Calculated properties

Ga2O3 [Pbcn], (100) surface, 14.7 Å film by HISS => VBM depth below vacuum 8.14 eV
CaCu2P2 [P4/nmm], neutral Ca-on-Cu antisite (5-fold site), 30-atom cell by rVV10 => average DOS within approximately ±0.4 eV of the Fermi level 0.254 states/eV per atom